First-principles data

t-phase Hf0.5Zr0.5O2 (P42/nmc) with 6.25% La (cation-site basis) and 1.56% compensating O vacancies (O-site basis), in-plane lattice fixed to the polar phase's (111) plane at +2% biaxial strain, most stable orientation of this phase, one Hf15Zr15La2O63 special quasirandom structure
functional: r²SCAN+rVV10
remark: not checked against measurements; the tetragonal cell is distorted, and is tetragonal only on average
calculated band gap (counting any defect levels): 4.17 eV

the gas-phase dissociative electron attachment e⁻ + SnEt4 → SnEt3⁻ + C2H5
functional: ωB97M-V//ωB97X-D3(BJ)
remark: not checked against measurements
thermodynamic threshold energy at 0 K: 1.15 eV

amorphous InGaZnO_x (In/Ga/Zn molar ratio 5/1/6), O atom (neighbours Ga at 1.82 Å (which has 4 O), Zn at 1.90 Å (4 O), In at 2.16 Å (5 O); 2.71 Å from the defect) at interstitial H (charge -1; as H on metal; nearest metals Zn at 1.7 Å, Zn at 1.7 Å, Ga at 2.8 Å, Zn at 3.0 Å and In at 3.1 Å)
functional: r2SCAN
remark: not checked against measurements; a learned potential made the glass; usually not the lowest form at this charge; without the cell's charged background, about 0.2 eV higher per unit of positive charge; with the core hole its sign may differ
initial-state ΔBE(O 1s) vs. the O mean in the defect-free film: -0.39 eV
initial-state contribution to the O 1s binding energy shift, referenced to the same atom with no defect present: -0.37 eV

gaseous CrO2Cl⁻, triplet, anion of: chlorodioxochromium
functional: B2GP-PLYP-D3(BJ)//ωB97X-D3(BJ)
remark: the singlet is spin-contaminated, so the true gap is probably about twice this
singlet–triplet electronic energy gap (E_S − E_T): 0.30 eV

orthorhombic antipolar ZrO2 (space group No. 61, Pbca) containing germanium on 6.25% of its cation sites, zero external stress, random alloy modelled by one Zr30Ge2O64 SQS
functional: PBEsol
remark: not checked against measurements
shortest edge length of the pseudo-cubic unit cell: 5.016 angstrom
intermediate pseudocubic lattice constant: 5.057 angstrom
max(a_pc, b_pc, c_pc): 5.218 angstrom

aqueous-phase scission of the yttrium–oxygen bond in Y(OH)F(H2O)-OY(OH)2(H2O) (a molecular model for Y2O3) by HF, 3 additional explicit water molecules, 1 M etchant, pathway in which the metal first binds the incoming group
functional: PBE0-D3(BJ)/SMD//B3LYP-D4
remark: this method missed its lab check; the change with temperature is unreliable; another path, with a much lower barrier, may be taken instead; the metal has fewer neighbors than in many solids, so may react far more easily than its film; the metal may hold too few waters; ωB97M-V's barriers on metals are below measured ones; forms with a further bridge, which can be much lower, were left out
log10 of the Eyring rate constant per bond (s⁻¹) at 80 °C and 1 M etchant: 7.3

CH3N/PtSi(011), Si-terminated, axes b < a < c
functional: RPBE//rev-vdW-DF2
remark: the same calculation in rev-vdW-DF2 missed its lab check; the surface itself rearranges
formation energy taking CH4(g), NH3(g) and H2(g) as reference states: 1.56 eV

gas-phase dissociative electron attachment e⁻ + ZnEt(SH) → Zn(SH)⁻ + C2H5
functional: B2GP-PLYP-D3(BJ)//ωB97X-D3(BJ)
remark: not checked against measurements
thermodynamic threshold energy at 0 K: 1.11 eV